First-principles data

Within RPBE, the (001) surface of HfZn2Ge (space group P4/mmm) (slab: large) is found to have an adsorption energy of atomic chlorine at the GGA-RPBE level of -1.72 eV, an adsorption energy of OH calculated with the RPBE functional of -1.25 eV and a RPBE adsorption energy of Cl relative to that of OH of -0.469 eV. A (101) slab of YCoSn (space group Pnma) was studied in RPBE, where its adsorption energy of atomic chlorine at the GGA-RPBE level equals -2.354 eV. A (001) slab of HfNi$_2$Al$_5$ (space group I4/mmm) was studied in RPBE, where its adsorption energy of atomic chlorine at the GGA-RPBE level equals -1.77 eV. Within RPBE, a (001) slab of Na$_2$NiO$_3$ (space group C2/m) (remark: relaxed again to a volume 10% larger than its try's) is found to have an adsorption energy of atomic chlorine at the GGA-RPBE level of -1.72 eV. Within RPBE, a (11-20) slab of Mn$_6$Co$_5$Ga (space group P3m1) (slab: large) is found to have an adsorption energy of atomic chlorine at the GGA-RPBE level of -1.552 eV. A (001) slab of Na$_2$Au (space group I4/mcm) (slab: large) was studied in RPBE (remark: relaxed again to a volume 10% larger than its try's), where its adsorption energy of atomic chlorine at the GGA-RPBE level equals -2.12 eV. ScZn11Al (space group Imm2) (slab: large) was studied in RPBE (remark: relaxed again to a volume 8% larger than its try's), where its adsorption energy of atomic chlorine at the GGA-RPBE level equals -1.49 eV, its adsorption energy of OH calculated with the RPBE functional equals -1.13 eV and its RPBE adsorption energy of Cl relative to that of OH equals -0.361 eV. Within RPBE, a (130) slab of Ti$_4$GaN$_2$ (space group Cmcm) is found to have an adsorption energy of atomic chlorine at the GGA-RPBE level of -2.343 eV. Within RPBE, YZn$_5$ (space group P6/mmm) (remark: −1.67 eV and −1.89 eV on other faces) is found to have an adsorption energy of atomic chlorine at the GGA-RPBE level of -1.36 eV. Within RPBE, a (100) slab of Mg$_3$Ni$_2$Ga (space group Fd-3m) (slab: large) is found to have an adsorption energy of atomic chlorine at the GGA-RPBE level of -2.038 eV. Within RPBE, a (100) slab of strontium cobaltite (space group C2/m) is found to have an adsorption energy of atomic chlorine at the GGA-RPBE level of 0.11 eV. A (211) slab of Ni$_4$Al$_3$Si (space group Im-3m) (slab: large) was studied in RPBE, where its adsorption energy of atomic chlorine at the GGA-RPBE level equals -1.312 eV. A (100) slab of Mg$_3$TiO$_4$ (space group Pm-3m) was studied in RPBE, where its adsorption energy of atomic chlorine at the GGA-RPBE level equals -2.59 eV. A (110) slab of Sr$_2$Fe$_2$O$_7$ (space group Fd-3m) was studied in RPBE, where its adsorption energy of atomic chlorine at the GGA-RPBE level equals -0.08 eV. Within RPBE, a (110) slab of quadruple perovskite YCu$_3$Fe$_4$O$_{12}$ (space group Im-3) is found to have an adsorption energy of atomic chlorine at the GGA-RPBE level of 0.03 eV. Ti$_6$GaGe (space group P-6m2) was studied in RPBE, where its adsorption energy of atomic chlorine at the GGA-RPBE level equals -2.57 eV and its RPBE adsorption energy of Cl relative to that of OH equals -0.167 eV. Within RPBE, a (210) slab of LaZn$_{11}$ (space group I4$_1$/amd) (remark: relaxed again to a volume 8% larger than its try's) is found to have an adsorption energy of atomic chlorine at the GGA-RPBE level of -1.61 eV, an adsorption energy of OH calculated with the RPBE functional of -1.04 eV and a RPBE adsorption energy of Cl relative to that of OH of -0.572 eV. Within RPBE, a (112) slab of TiFeCo$_4$Si$_2$ (space group P4/mmm) (slab: large) is found to have an adsorption energy of atomic chlorine at the GGA-RPBE level of -1.666 eV. Within RPBE, a (111) slab of dititanium carbide (space group Fd-3m) (slab: large) is found to have an adsorption energy of atomic chlorine at the GGA-RPBE level of -2.85 eV. Within RPBE, a (001) slab of ThCr2Si2-type SrCo$_2$Si$_2$ is found to have an adsorption energy of atomic chlorine at the GGA-RPBE level of -2.456 eV. The (110) surface of B2 RuAl (space group Pm-3m) was studied in RPBE, where its adsorption energy of atomic chlorine at the GGA-RPBE level equals -0.986 eV. Within RPBE, the (101) surface of IrZnIn (space group Pnma) (slab: large) is found to have an adsorption energy of atomic chlorine at the GGA-RPBE level of -0.87 eV, an adsorption energy of OH calculated with the RPBE functional of 0.00 eV and a RPBE adsorption energy of Cl relative to that of OH of -0.874 eV. A (01-12) slab of Ti$_5$Al$_2$C$_3$ MAX phase (slab: large) was studied in RPBE, where its adsorption energy of atomic chlorine at the GGA-RPBE level equals -2.067 eV. TbCuSb$_2$ (space group P4/nmm) was studied in RPBE, where its adsorption energy of atomic chlorine at the GGA-RPBE level equals -1.77 eV. A (001) slab of Y$_2$Co$_2$Si$_2$C (space group C2/m) was studied in RPBE, where its adsorption energy of atomic chlorine at the GGA-RPBE level equals -2.28 eV. Within RPBE, the (0001) surface of Ti2TaAlC2 (space group P63/mmc) is found to have an adsorption energy of atomic chlorine at the GGA-RPBE level of -2.742 eV. The (111) surface of Mg4PdGa (space group F-43m) was studied in RPBE, where its adsorption energy of atomic chlorine at the GGA-RPBE level equals -2.298 eV. The (011) surface of ZrTiSi2 (space group Pmn21) (slab: large) was studied in RPBE, where its adsorption energy of atomic chlorine at the GGA-RPBE level equals -2.996 eV. A (010) slab of Ni$_4$GeB (space group C2/c) was studied in RPBE, where its adsorption energy of atomic chlorine at the GGA-RPBE level equals -0.928 eV. Within RPBE, a (011) slab of Mg$_4$NiPb (space group Immm) is found to have an adsorption energy of atomic chlorine at the GGA-RPBE level of -2.00 eV, an adsorption energy of OH calculated with the RPBE functional of -1.52 eV and a RPBE adsorption energy of Cl relative to that of OH of -0.483 eV. A (111) slab of FeIrAl$_2$ (space group P4/mmm) was studied in RPBE, where its adsorption energy of atomic chlorine at the GGA-RPBE level equals -0.797 eV. La2Zn17 (space group R-3m) was studied in RPBE, where its adsorption energy of atomic chlorine at the GGA-RPBE level equals -1.69 eV.